Simulation summary

* m-phase HfO2(001) on an amorphous SiO2 layer, O atom (bonded to 1 H at 0.97 Å and 2 Hf at 2.00 to 2.30 Å; bonded to the added H; 0.2 Å into the monoclinic HfO2 from the interface) at interstitial H (charge +1; 0.5 Å into the amorphous SiO2 from the interface) in a stack: DFT-HSE06 (remark: one small model of the interface) intrinsic-atomic-orbital (IAO) charge of O (ground state) -0.73 e
* a-SiO2-coated a-InGaZnO4, O atom (bonded to 1 S at 1.53 Å and 1 Ga at 1.92 Å with an angle of 131°; bonded to the added S; 3.4 Å into the amorphous InGaZnO4 from the interface) at an O vacancy with added S (charge +6; 2.8 Å into the amorphous InGaZnO4 from the interface) in a stack: DFT-HSE06 (remark: one small model of the interface; includes a wider rearrangement of the stack; an unsure alignment; atoms move off their sites; the passivant doesn't stay bonded at the defect) intrinsic-atomic-orbital (IAO) charge of O (ground state) -0.80 e
* a-ZrO2-coated a-Al2O3, O atom (bonded to 3 Al at 1.76 to 1.90 Å; 2.6 Å from the defect's centre; 3.0 Å into the amorphous Al2O3 from the interface) at interstitial H (charge -1; 3.1 Å into the amorphous Al2O3 from the interface) in a stack: DFT-HSE06 (remark: one small model of the interface; includes a wider rearrangement of the stack) intrinsic-atomic-orbital (IAO) charge of O (ground state) -0.90 e
* a-HfO2/1L-WS2 heterostructure, O atom (bonded to 2 Hf at 1.97 to 1.98 Å with an angle of 102°; 0.0 Å from the defect's centre; 1.2 Å into the amorphous HfO2 from the interface) at an O dangling bond (backed by two Hf) (charge -1; 1.2 Å into the amorphous HfO2 from the interface) in a stack: HSE06 on HSE06+D3(BJ) geometries (remark: one small model of the interface) intrinsic-atomic-orbital (IAO) charge of O (ground state) -0.78 e
* SiO2 film on the Si(110) substrate, O atom (bonded to 1 B at 1.36 Å and 1 Si at 1.62 Å with an angle of 130°; bonded to the added B; 5.2 Å into the amorphous SiO2 from the interface) at a Si dangling bond (backed by three O) with B in place of the Si (charge 0; 4.1 Å into the amorphous SiO2 from the interface) in a stack: DFT-HSE06 (remark: one small model of the interface) intrinsic-atomic-orbital (IAO) charge of O (ground state) -0.71 e
* a-Al2O3-coated a-In3GaZn2O8, O atom (bonded to 1 Zn at 1.98 Å and 3 In at 2.11 to 2.34 Å; 4.7 Å from the defect's centre; 2.4 Å into the amorphous In3GaZn2O8 from the interface) at an O vacancy (charge 0; 5.2 Å into the amorphous In3GaZn2O8 from the interface) in a stack: DFT-HSE06 (remark: one small model of the interface) intrinsic-atomic-orbital (IAO) charge of O (ground state) -0.97 e